r2SCAN+rVV10 gives the reaction Ru(dmbd)(CO)3 → RuC9H10O3* (in which its C bonds to the surface's N; Ru(dmbd)(CO)3 = tricarbonyl(2,3-dimethylbutadiene)ruthenium) on clean distorted cubic-phase TaN(100) (supercell area of 1.54 nm²) (remark: a structure isn't fully relaxed; the ideal slab's distortion is peculiar to this cell) a C-N distance at the transition state (a bond that the reaction forms) of 1.87 Å and a lower bound on the transition state's imaginary frequency of 376 cm-1.